First-principles data

GGA-PBEsol gives Ba2Au2Sn in Immm a bulk modulus of 48 GPa.